4H-SiC, N dopant on a C site paired with a B dopant on a Si site, 4H polytype, charge 0, C3v symmetry by PBEsol at r2SCAN's lattice => average distance between the defect B atom and 3 neighboring C atoms 1.660 Å, average distance between the defect N atom and 3 neighboring Si atoms 1.818 Å